First-principles data

| Compound | Symmetry | System | Theory | Remark | Result | experimental value |
|---|---|---|---|---|---|---|
| MgMnRhPt(110) | F-43m | 4.3-Å-thick slab | TASK | - | E_vac − EF 3.86 eV | - |
| CrMnRuAs | F-43m | - | DFT (r2SCAN) | - | average volume per atom 14.4 Å^3/atom | - |
| ordered Cs₁.₅Rb₀.₅AuP | Pm | - | hybrid DFT (HSE06) | - | lattice constant a 6.544 angstrom; lattice constant b 6.725 angstrom; cell length c 6.728 angstrom; volumetric mass density 5.594 g/cm^3; nearest-neighbor distance averaged over all atoms 3.009 angstrom; average nearest-neighbor distance around Rb (CN = 15) 3.954 angstrom | - |
| MgAg₂SiTe₄(100) | I-42m | 9.4-Å-thick slab | hybrid DFT (HSE06) | doubtful: the cells may differ in a second way, such as a distortion that only some of them made, so their differences needn't come from the stated change | ionization energy 5.63 eV | - |
| Na₂UTeO₇ | Ama2 | sodium-site calcium (Ca_Na) (8-fold site), 1 out of 8 | PET-OMat-S (machine-learned potential) | - | substitution energy -3.06 eV | - |
| CuHfNS(11-20) | R-3m | 5.4-Å-thick slab | hybrid DFT (HSE06) | - | electron affinity 4.05 eV | - |
| HfCu₂Si₂ | I4/mmm | - | DFT-PBEsol | - | average volume per atom 13.9 Å^3/atom | - |
| Ir7Cd | Immm | - | DFT (r2SCAN) | - | electronic DOS in a window of about ±0.4 eV centered on the Fermi energy 0.865 states/eV per atom | - |
| chromium diboride (CrB₂) | P6₃/mmc | neutral boron interstitial (Bᵢ), supercell of 48 atoms, under chromium-rich conditions | DFT-PBEsol | - | defect formation energy 2.05 eV | - |
| CsRbY2Se4 | P-6m2 | neutral Se vacancy (site 2 of 2), 32-atom cell, from the pure elements | DFT-PBEsol | doubtful | defect formation energy 4.45 eV | - |
| MgYCu₄ | F-43m | - | rMS-RPBEl | - | electronic DOS in a window of about ±0.4 eV centered on the Fermi energy 0.446 states/eV per atom | - |
| Zn₂BiSbO₆ | R-3 | oxygen-site selenium (Se_O), 1 out of 18 | SevenNet-0 (machine-learned potential) | - | substitution energy 2.73 eV | - |
| MgPt₆Bi | P4/mmm | neutral bismuth-on-platinum antisite (Bi_Pt) (next to 4 Bi and 8 Pt), supercell of 32 atoms | BEEF-vdW | - | electronic DOS in a window of about ±0.4 eV centered on the Fermi energy 0.604 states/eV per atom | - |
| ScHf₅N₅ | P-1 | neutral nitrogen interstitial (Nᵢ), 33-site supercell, all Δμ = 0 relative to the elemental phases | DFT (r2SCAN) | doubtful | defect formation energy -3.77 eV | - |
| alpha-tellurium dioxide(101) | P4₁2₁2 | 4.1-Å-thick slab | WC | doubtful: it includes the strain energy of another functional's geometry | surface energy γ 0.50 J/m2 | - |
| MgSnSi₂O₆ | R3 | - | HSE06+D3 | - | calculated minimum direct band gap 4.266 eV; hole effective mass (harmonic mean over directions) 1.341 mₑ | - |
| dizirconium silicide (Zr₂Si) | I4/mcm | silicon-site indium (In_Si), 1 out of 8 | TM | doubtful: it includes the strain energy of another functional's geometry | substitution energy 2.36 eV | - |
| YTaCo₄B₄ | P4/mmm | - | r²SCAN+rVV10 | - | electronic DOS in a window of about ±0.4 eV centered on the Fermi energy 0.472 states/eV per atom | - |
| Ca₆PtO₈ | Fm-3m | neutral interstitial lithium atom (Liᵢ), supercell of 30 atoms | hybrid DFT (HSE06) | - | calculated gap between the highest occupied and lowest unoccupied levels 1.973 eV; M_tot per cell 1 μB; maximum atom-resolved spin moment 0.451 μB | - |
| ordered Mg₀.₅Cd₀.₅S(010) | Pmc2₁ | 21.1-Å-thick slab | DFT (r2SCAN) | - | ionization energy 6.64 eV | - |
| Ag2PdO2 | C2/m | (110) surface, 5.6 Å film | hybrid DFT (HSE06) | - | ionization energy 6.10 eV | - |
| Mg₂AsPO₇ | Cm | neutral oxygen-site vacancy (V_O) (site 5 of 5), supercell of 55 atoms | mBJ | - | calculated largest spacing between adjacent energy levels near the Fermi level 5.690 eV; calculated gap between the highest occupied and lowest unoccupied levels 5.690 eV | - |
| Sn2Ge2S3Se5 | P3m1 | Bi substituting for Sn (next to 6 Se), 1 in 6 | rMS-RPBEl | doubtful: it includes the strain energy of another functional's geometry | substitution energy 1.14 eV | - |
| ordered W₀.₇₅Mo₀.₂₅S₀.₅Se₁.₅ | Cm | neutral sulfur-on-tungsten antisite (S_W) (next to 6 Se), supercell of 24 atoms | r²SCAN+D3(BJ)-ATM | doubtful | M_tot per cell 0.166 μB; maximum atom-resolved spin moment 0.067 μB | - |
| BeCu₂Br₄ | I-42m | - | DFT (r2SCAN) | - | average volume per atom 23.8 Å^3/atom | - |
| ScBiSe(110) | P4/nmm | 8.1-Å-thick slab | DFT (r2SCAN) | - | nearest-neighbor distance averaged over all atoms 2.774 angstrom; height difference between the highest and lowest nuclei in the film 5.921 angstrom; shortest nearest-neighbor distance 2.566 angstrom | - |
| CdSiAsP | I212121 | - | hybrid DFT (HSE06) | doubtful: it includes the strain energy of another functional's geometry | E_f -0.24 eV atom⁻¹ | - |
| BaCuGa₃(100) | I4mm | 4.4-Å-thick slab | hybrid DFT (HSE06) | doubtful: it includes the strain energy of another functional's geometry | surface energy γ 0.81 J/m2 | - |
| hcp tin(10-11) | - | 10.2-Å-thick slab | HSE03+SOC | - | E_vac − EF 4.19 eV | Sn (I41/amd): work function 4.35 eV |
| ordered Ti₄Al₀.₅Ga₂.₅ | C2/m | - | SevenNet-0 (machine-learned potential) | - | average volume per atom 16.5 Å^3/atom | - |
| Cu3InSe4 | I-42m | (100) surface, 8.4 Å film | DFT-PBEsol | - | E_vac − EF 4.99 eV | - |
| Ca3TaNb3N8 | R-3m | - | hybrid DFT (HSE06) | - | E_f -1.16 eV atom⁻¹ | - |